DFT results

compound	space group	system	theory	remark	result
orthorhombic Sr2CaWN4	Pmn2_1	neutral Ca-on-W antisite defect (Ca_W), 32-atom cell	r2SCAN	-	net spin magnetization integrated over the cell 4 Bohr magnetons
monoclinic AgHS	C2/m	F on the S site (F_S), 1 in 16	r2SCAN	-	substitutional energy -0.62 eV
tetragonal ordered Ba0.25Sr0.75S	P4/mmm	(110)-oriented surface, 15.2 Å film	HISS	-	theoretical E_g^dir 3.681 eV
trigonal Mg6Pd2Cu	P-3m1	(11-20)-oriented surface, 9.1 Å film	optB88-vdW	-	theoretical E_gap 0.00 eV
BeZn4S3Te2	R3m	-	r2SCAN	-	theoretical width of the largest electronic gap close to E_F 0.966 eV; theoretical HOMO-LUMO gap 0.966 eV
tetragonal Zr4NiCu	P4/mcc	neutral Zr monovacancy (V_Zr), 24-atom cell, from the pure elements	r²SCAN+SOC	doubtful: it includes the strain energy of another functional's geometry	energy of formation 2.49 eV
Ca3Pd2Au7	C2/m	-	r²SCAN+SOC	-	theoretical E_gap 0.00 eV
Mg6Pd5Sn	Immm	(010) surface, 10.0 Å film	PBEsol	-	specific surface energy 1.19 J/m²
InAl2NP2	Imm2	-	SevenNet-0 (machine-learned potential)	-	Hill-averaged shear modulus G_H 31.88 GPa; E_Hill 85.37 GPa; Poisson's ratio ν_H in the Hill approximation 0.339; empirically predicted hardness H_V 4.813 GPa; speed of sound (longitudinal, polycrystalline) 6.019 km/s; polycrystalline transverse sound velocity 2.970 km/s
rhombohedral Al4Zr2TiO12	R-3	-	rigid-ion Morse (force field)	-	elastic stiffness c44 126.7 GPa; Γ-point frequency of the computational cell's topmost phonon branch 889.5 cm-1; mixing energy relative to Al4Ti3O12 and Al4Zr3O12 in the R-3 structure 17.58 meV atom⁻¹; Poisson's ratio ν_H in the Hill approximation 0.286; speed of sound (longitudinal, polycrystalline) 9.430 km/s; polycrystalline transverse sound velocity 5.162 km/s
Ag2SnSe2Te	Cmc21	(010) surface, 7.5 Å film	LDA	doubtful: it includes the strain energy of another functional's geometry	specific surface energy 0.19 J/m²
TaNbWSi6	Fmm2	-	r²SCAN+D3(BJ)-ATM+SOC	-	theoretical E_gap 0.00 eV